compound  symmetry  case  method  result
hexagonal potassium magnesium chloride K6MgCl8  P63/mmc, no. 194  -  DD-RSH-CAM  calculated DD-RSH-CAM minimum direct gap minus fundamental gap 0.02 eV
KPS2  Cc  -  r2SCAN+rVV10  V/N 26.4 Å³/atom
trigonal yttrium zirconium nitride Y2ZrN3  P-3m1, no. 164  spin-orbit: if heavy  phonons alone in r2SCAN, at 300 K  r2SCAN electron-phonon resistivity at room temperature, SOC-corrected where applicable 21.12 micro-ohm cm; conduction-electron mean free path at room temperature calculated with r2SCAN plus any correction for spin-orbit interaction 9.0 nm
K8ScS4  F-43m  -  r2SCAN+rVV10  daylight transmittance at a film thickness of 200 nm 26 %; LSPR quality factor −ε′/ε″ (λ = 555 nm) 0.00; optical reflectance for 555 nm light 4 %; reflectance difference between polarizations at 555 nm 0 points